Calculated properties

HSE06 gives magnesium mercury sulfide (MgHgS2) (space group P3m1) a calculated smallest direct gap of 1.539 eV.

HSE06 gives titanium orthosilicate (space group Cmmm) (at the lattice parameters of SnSiO4) a calculated smallest direct gap of 2.563 eV.

GW (G₀W₀@HSE06) gives indium gallium aluminum telluride (In2GaAlTe4) (space group C2) a calculated smallest direct gap of 1.577 eV.

HSE06 predicts that chalcopyrite zinc silicon phosphide (space group I-42d) ((001) in-plane biaxial strain of +1.5%, no out-of-plane cell relaxation) has a calculated smallest direct gap of 1.971 eV. In the lab, unstrained ZnSiP2 (I-42d) shows a smallest direct gap of 2.96 eV (300 K, electroreflectance).

TASK predicts that In4GeO8 (space group C2/m) has a calculated smallest direct gap of 2.908 eV.

r2SCAN gives SiSn (space group Pmm2) a calculated smallest direct gap of 0.635 eV.

HSE06 predicts that Ba6Bi3IBr2 (space group C2/m) (at the lattice parameters of Sr6Bi3IBr2) has a calculated smallest direct gap of 1.169 eV.

SCAN+rVV10 predicts that GaAlN2 (space group R-3m) has a calculated smallest direct gap of 3.145 eV.